Calculated properties

Compound; Symmetry; System; Theory; Result
NaTiS2; -; (11-20) film, about 10 Å thick, with K for the outermost Na; r2SCAN; density of electronic states g(E) within roughly 0.2 eV on either side of the Fermi level 0.369 states/eV per atom
Na5Co2S4Br; Imm2, #44; Sb_S, 1 in 12; PBEsol; "total spin magnetic moment of the cell 1 μ_B; maximum site-projected spin moment 1.771 μ_B"